DFT results

When SnZrHf2S7Te in Pm (2 + 2 superlattice) is calculated with r²SCAN+D3(BJ), the formation energy is -1.42 eV per atom. When Ti2CoSb in P21/m is calculated with DFT-LDA (remark: doubtful: it includes the strain energy of another functional's geometry), the formation energy is -0.44 eV per atom. We ran r2SCAN meta-GGA on MnCuNaTe2 in P3m1 and found that its formation energy is -0.61 eV per atom. When GaYSi2 in P4/mmm is calculated with DFT-LDA (remark: doubtful: it includes the strain energy of another functional's geometry), the formation energy is -0.40 eV per atom. We ran DFT-LDA on SrY2H8 in P4/mmm (remark: doubtful: it includes the strain energy of another functional's geometry) and found that its formation energy is -0.49 eV per atom. We ran BLYP on BiRu3Ti2Sb in R3m (2 + 2 superlattice) (remark: doubtful: it includes the strain energy of another functional's geometry) and found that its formation energy is -0.21 eV per atom. When Ir3PtCo2 in P3m1 is calculated with DFT (PBEsol), the formation energy is 0.08 eV per atom. We ran MACE-MPA-0 (machine-learned potential) on Cu3PdMg2 in R-3m and found that its formation energy is -0.28 eV per atom. We ran DFT (PBEsol) on Ti2ZrHfGe2 in P2_1/m (2 + 2 superlattice) and found that its formation energy is -0.78 eV per atom. When Ag2Y2SiGe in P-3m1 (2 + 2 superlattice) is calculated with r²SCAN-L (remark: doubtful: it includes the strain energy of another functional's geometry), the formation energy is -0.54 eV per atom. We ran DFT-LDA on Co3Mo2Nb in P-6m2 (remark: doubtful: it includes the strain energy of another functional's geometry) and found that its formation energy is 0.16 eV per atom. When BiLi2Sr2SbTe6 in P-1 (2 + 2 superlattice) is calculated with r2SCAN meta-GGA, the formation energy is -1.00 eV per atom.